{"formula": "amorphous InGaZnO4 (cooled at 270 K/ps)", "case": "O atom (bonded to 3 In; 2.77 Å from the defect) at an O vacancy holding one H (charge +1; as H on metal; the missing O was bonded to 2 In, 1 Ga and 1 Zn; nearest metals Ga at 1.8 Å, In at 2.2 Å, In at 2.3 Å, Zn at 2.4 Å and In at 3.6 Å)", "xc": "HSE06 on r²SCAN geometries", "remark": "such values missed their lab check; a learned potential made the glass; the sign means little, as η is near 1", "¹⁷O C_Q [MHz]": -4.39}